crystal & symmetry & system & functional & thermopower S with 1e+18 carriers/cm³ at 300 K [uV/K] & thermopower S with 1e+19 carriers/cm³ at 300 K [uV/K] & thermopower S with 1e+20 carriers/cm³ at 300 K [uV/K] & thermopower S with 1e+21 carriers/cm³ at 300 K [uV/K] \\
\hline
Cu2GaAlS4 & I-4 & holes & r²SCAN with spin–orbit coupling & 548 & 354 & 192 & 92 \\